Formula & Space group & Functional & ΔE_f [eV per atom] \\
\hline
V₂Be₃Ge & P6₃/mmc & DFT-r2SCAN & -0.34 \\
CsTi₄Sb₁₂ & Im3̄ & DFT-r2SCAN & -0.20 \\
NiZr₃Te₆ & P1̄ & DFT-r2SCAN & -0.94 \\
NaCu₃S₃ & P6̄m2 & DFT-r2SCAN & -0.46 \\
Ra₂SrMoO₆ & P6₃mc & DFT-r2SCAN & -2.73 \\
SmPtGe & Imm2 & DFT-PBE & -1.09 \\
orthorhombic LuGaO₃ & - & DFT (LDA) & -3.05 \\
hafnium monohydride & P6₃/mmc & DFT-r2SCAN & -0.21 \\
K₄IrO₅ & I4 & DFT-r2SCAN & -1.34 \\
VClF₂ & Cc & r2SCAN+U & -2.56 \\
copper(I) borate & R3̄c & DFT-r2SCAN & -1.18 \\
NaCrSn₂S₆ & P3̄1m & r2SCAN+rVV10 & -0.84 \\